r²SCAN gives Fe₂LaC₂ in Fddd an imaginary part of the interband dielectric function at 0.5 eV of 40, an imaginary part of the interband dielectric function at 0.75 eV of 33, an imaginary part of the interband dielectric function at 1 eV of 32, an imaginary part of the interband dielectric function at 1.25 eV of 30, an imaginary part of the interband dielectric function at 1.5 eV of 26 and an imaginary part of the interband dielectric function at 2 eV of 18. r²SCAN gives PrPd2Al in Pnma an imaginary part of the interband dielectric function at 0.5 eV of 75, an imaginary part of the interband dielectric function at 0.75 eV of 46, an imaginary part of the interband dielectric function at 1 eV of 35, an imaginary part of the interband dielectric function at 1.25 eV of 25, an imaginary part of the interband dielectric function at 1.5 eV of 26 and an imaginary part of the interband dielectric function at 2 eV of 19. r²SCAN gives PtIr₂Rh₅ in I4/mmm a real part of the dielectric function at 633 nm of -35 and an imaginary part of the relative permittivity at 633 nm of 34. r2SCAN+rVV10 gives SnTlLiBr₆ in P3̄1c a nearest-neighbour Sn–Br distance of 2.63 Å, a nearest-neighbour Li–Br distance of 2.71 Å and a nearest-neighbour Tl–Br distance of 3.24 Å. r2SCAN+U gives MnNiAg₂O₄ in P2/m a rate of change of the band gap with pressure of 0.3 meV/GPa, a calculated dE_g/d ln V of -0.05 eV, a calculated change in the smallest direct energy gap per unit volumetric strain of -0.07 eV, a slope of ln(magnetic moment) vs. ln(volume) of 0.52 and a bulk modulus of 147 GPa. r2SCAN+rVV10 predicts that Bi₂Hg in C2/c has an elastic shear modulus of 8.8 GPa, a modulus of elasticity of 24.6 GPa, a Poisson ratio of 0.40, a calculated density of 11 g/cm3, a bulk modulus of 36.6 GPa and a universal anisotropy index A^U of 7.2. r²SCAN gives ReBaF₈ in P4/nmm a ΔE_f of -2.98 eV atom⁻¹. r2SCAN+U gives Mn2F5 in C2/c a mean atoms-in-molecules (AIM) basin volume for Mn of 8.6 Å3 and a mean atoms-in-molecules (AIM) basin volume for F of 12.1 Å3. r2SCAN+rVV10 predicts that (H₃O)Br·H₂O in P2₁/c has a ΔE_f of -0.93 eV atom⁻¹. r²SCAN predicts that PtBi₂LiO₆ in P2₁/c has a PDOS(E_F) of bismuth 6s orbitals per eV per atom of Bi of 0.20, a PDOS(E_F) of bismuth 6p orbitals per eV per atom of Bi of 0.081, a PDOS(E_F) of platinum 5d orbitals per eV per atom of Pt of 0.89 and a PDOS(E_F) of oxygen 2p orbitals per eV per atom of O of 0.44. r²SCAN predicts that ScCu in Cmcm has an imaginary part of the interband dielectric function at 3 eV of 9.4 and an imaginary part of the interband dielectric function at 5 eV of 5.8. r²SCAN predicts that Mg2AgZn in P4/mmm has a ρλ product along the least favorable axis of 10.6 ×10⁻¹⁶ Ω m². r2SCAN+rVV10 predicts that SeO2 in Cc has a hole effective mass at 8° from the normal to the ab plane of 2.4 m_e, an effective hole mass along a direction 8° from the a axis of 4.4 m_e and a hole effective mass along the b axis of 4.8 m_e. HSE predicts that SnCrZnF₆ in Cc has a calculated smallest direct gap of 3.86 eV and a calculated energy gap including spin-orbit interaction of 3.85 eV. r²SCAN predicts that Ga₄AuRh₃La₂ in P4̄m2 has a ρλ product along the least favorable axis of 32.1 ×10⁻¹⁶ Ω m². r²SCAN predicts that Sn₂SrBa₂ in P4/mbm has a ρλ product along the least favorable axis of 73.1 ×10⁻¹⁶ Ω m² and a degree of transport spin polarisation of 20 %. r2SCAN+rVV10 gives TlAmS2 in R-3m a ratio of absorption cross-section to particle volume for a small sphere suspended in water at wavelengths of 400 to 700 nm of 8.5 μm²/μm³ and a ratio of absorption cross-section to particle volume for a small sphere suspended in water at wavelengths of 700 to 1350 nm of 3.0 μm²/μm³. r2SCAN + spin-orbit coupling gives BeSeO₃ in Pbca an E_g (r2SCAN+SOC) of 5.08 eV. r2SCAN+U predicts that TiCr₂CoO₆ in R3 has an average net Bader charge per Co atom of 1.41 e, an average net Bader charge per Cr atom of 1.88 e, an average net Bader charge per Ti atom of 2.35 e and an average net Bader charge per O atom of -1.25 e. r2SCAN+rVV10 gives C₈H₁₀BaN₂O₇ in C2/c an electron effective mass m_e* along the b direction of 0.79 m_e and an electron mass parallel to the a-axis of 3.6 m_e. r²SCAN predicts that Ba2GaNpO6 in Fm-3m has a formation energy relative to the convex hull of 10 meV per atom, a cohesive energy of 5.84 eV atom⁻¹, a calculated density of 7.85 g/cm3 and a ΔE_f with SOC of -3.025 eV atom⁻¹. HSE gives Y2MgNiO6 in R-3 a calculated energy band gap of 2.91 eV. r2SCAN shifted to the HSE06 gap predicts that UCa₃Na₂S₆ in C2/m has a 589 nm refractive index along an indicatrix axis inclined at 10° to b of 2.13, a 589 nm refractive index along an indicatrix axis inclined at 15° to a of 2.13 and an index of refraction at 589 nm for light polarized 8° from the c-axis of 2.18. r²SCAN predicts that BiSnSc₄O in Cmcm has an average net Bader charge per Sc atom of 1.44 e, an average net Bader charge per Sn atom of -2.27 e, an average net Bader charge per Bi atom of -1.96 e and an average net Bader charge per O atom of -1.52 e.